Simulation summary

compound  symmetry  case  functional  remark  result
Cs2KAlCl6  Fm-3m  -  PET-OMAD-S (machine-learned potential)  -  volume 29.3 Å³/atom
CaRh2GaSi  I4mm  at 5 GPa  r²SCAN+SOC  -  density of states within about 0.2 eV of the Fermi level 0.389 states/eV per atom
K2Ba2BiSb  P-4m2  -  CHGNet 0.3.0+D3(BJ) (machine-learned potential)  -  volume 46.2 Å³/atom
B3N2P  Imm2  -  GFN1-xTB (tight binding)  -  calculated band gap 3.21 eV
GaAlAsSb  Pmm2  at 4.5 GPa  r2SCAN  doubtful: the pseudopotential, basis or grid may have caused an error  lowest optical phonon at the zone centre (negative if imaginary) 67.75 cm⁻¹
NiO2F2  P-1  -  rVV10  -  shear modulus (Hill average) 19.72 GPa; Young's modulus (Hill average) 50.11 GPa; Poisson's ratio (Hill average) 0.270
Hf2GaAl3  R-3m  -  r2SCAN  -  lowest optical phonon at the zone centre (negative if imaginary) 112.6 cm⁻¹
TiPTe  Immm  -  r2SCAN  -  formation energy -0.78 eV/atom
NaSbSe2  R-3m  +1.5% biaxial strain in the (11-20) plane  Hartree-Fock  -  energy relative to the unstrained cell 2.983 meV/atom; mean in-plane stress, positive in tension 1.121 GPa
Fe2CoPt3  P2/m  -  LDA  -  net magnetic moment 1.40 μB/atom
L21 TiCu2Al  -  +3% uniaxial strain along [110], other dimensions held  PET-OMat-S (machine-learned potential)  without LO-TO splitting  highest zone-center phonon frequency 280 cm-1
Cd6TeS5  Cm  -  r²SCAN+D3(BJ)  -  hole mass (harmonic mean over directions) 0.473 m_e